Calculated properties

amorphous Ga-Zn oxide (Ga:Zn = 5:1), O atom (bonded to 3 Ga; 3.18 Å from the defect) at an O vacancy (charge +2; the missing O was bonded to 3 Ga; nearest metals Ga at 1.9 Å, Ga at 2.2 Å, Ga at 2.3 Å, Ga at 3.0 Å and Ga at 3.5 Å) | LAK on r²SCAN geometries (remark: such values missed their lab check; a learned potential made the glass) | quadrupole coupling C_Q of ¹⁷O: 5.85 MHz